formula, space group, case, method, remark, result
Y6AlTe2, P-62m, "(10-10) surface, 7.1 Å film", DFT (LDA), -, N(E) within ~0.2 eV of EF 1.265 states/eV per atom
gallium(III) sulfide, -, "Co_Ga center (6-fold site) in a sheet, 1 in every 16 substituted", DFT-HSE06, doubtful, electron affinity χ 4.5 eV
ordered Pt2Al0.5Ga0.5, "Pmc21, orthorhombic", -, SevenNet-l3i5 (machine-learned potential), -, cell volume per atom 15 Å^3/atom
intermetallic VPt3, "Pm-3m, cubic", "Rh_Pt center, 1 in every 24 substituted", DFT-r2SCAN, doubtful, lattice parameter a 3.893 Å; average distance from the impurity site to the 12 nearest atoms 2.734 Å; ΔV_atom/V_atom -0.418 %